DFT results

Calculations on GaAl$_3$As$_3$Sb (#156) (biaxially strained by -1.2% in the (0001) plane) with DFT-HSE06 yield a lowest q = 0 optical phonon frequency ν$_{opt}$ (minus sign if imaginary) of 46.92 1/cm.